Calculated properties

| Crystal | Space group | Method | Remark | Result |
|---|---|---|---|---|
| Y$_{6}$RuRh$_{5}$ | Cmmm | r2SCAN | - | hyperbolic bandwidth 0.00 eV; average interband dielectric loss factor ε″ over the 800–2500 nm band 35 |
| NpHfSe$_{4}$ | Imma | r²SCAN+rVV10 | - | Np 6d orbital occupancy per atom 2.3; Np 5f orbital occupancy per atom 4.0; centre of gravity of the occupied Np 5f states with respect to the top of the valence band -0.66 eV; Hf 5d orbital occupancy per atom 2.6; Se 4p orbital occupancy per atom 4.4; centre of gravity of the occupied Se 4p states with respect to the top of the valence band -1.97 eV |
| GaZr$_{4}$S$_{8}$ | R$\bar{3}$m | r²SCAN+rVV10 | metallic, and in good metals electrons carry most of the heat | K/G 0.86; longitudinal wave velocity 4.14 km/s; transverse wave speed c$_{T}$ 2.79 km/s; average sound speed v$_{avg}$ 3.05 km/s; θ$_{D}$ 319 K; amorphous limit of the lattice thermal conductivity 0.67 W/(m·K) |
| Sc$_{3}$Pt$_{2}$ | R$\bar{3}$ | r2SCAN | - | average Bader volume per Sc atom 11.9 Å³; average Bader volume per Pt atom 32.6 Å³ |